crystal, space group, system, theory, remark, E_surf [J m-2]
Y3AsS2, P-3m1, "(11-20) surface, 9.8 Å film", HSE06, doubtful: it includes the strain energy of another functional's geometry, 1.2
AgCu2, "I4/mmm, #139", "(101) surface, 10.6 Å film", BEEF-vdW, doubtful: it includes the strain energy of another functional's geometry, 1.1
Hf3N4, R-3m, "(11-20) surface, 5.1 Å film", PBEsol, -, 2.6
CoPdNi3, "Cm, #8", "(010) surface, 5.1 Å film", PBEsol, -, 2.5
NpPd2Ge2, "I4/mmm, #139", "(100) surface, 4.1 Å film", r2SCAN, -, 1.2
Au5Cu2, C2/c, "(001) surface, 10.8 Å film", HSE06, doubtful: it includes the strain energy of another functional's geometry, 1.0
BaPdCuSb2, P4/nmm, "(100) surface, 4.7 Å film", r2SCAN+SOC, -, 0.6
Sc2Te3, "Immm, #71", "(010) surface, 17.3 Å film", PET-OMAD-S+D3(BJ) (machine-learned potential), -, 0.7
Ba4Bi2O, "I4mm, #107", "(100) surface, 10.4 Å film", PBEsol, -, 0.5
AgCu2Zn3, P4/mmm, "(110) surface, 8.0 Å film", SevenNet-l3i5 (machine-learned potential), -, 1.0
Hf4C2AsTe, P-6m2, "(11-20) surface, 6.9 Å film", HSE06, doubtful: it includes the strain energy of another functional's geometry, 2.0
Rh2In3, "P-3m1, #164", "(0001) surface, 10.9 Å film", HSE06, doubtful: it includes the strain energy of another functional's geometry, 1.0
AgBi2S3F, "P21/m, #11", "(010) surface, 5.9 Å film", PBEsol, -, 0.4
TiW4, "I4/m, #87", "(101) surface, 8.6 Å film", r2SCAN+SOC, -, 3.7
V6Mo, "R-3, #148", "(11-20) surface, 5.6 Å film", PBEsol, -, 3.2
La2ScInO6, "P21/c, #14", "(010) surface, 5.7 Å film", LDA, doubtful: it includes the strain energy of another functional's geometry, 1.3